{"formula": "Q³ α-cristobalite SiO2(101) surface (4.9 SiOH nm⁻²)", "case": "band of the umbrella of CH3 bonded to O (2 modes per cell) at the reacting site after the step O-Hf(OMe)3* + H2O → O-Hf(OH)(OMe)2* + MeOH (earlier: Hf(OMe)4 monomer binds at O-H and loses OMe as MeOH), cell area 1.6 nm²", "xc": "GGA-PBEsol", "remark": "not checked against measurements; the product may have lower forms; rough, from few k-points", "integrated IR absorption intensity per cell, summed over both in-plane polarisations [km/mol]": 2.6}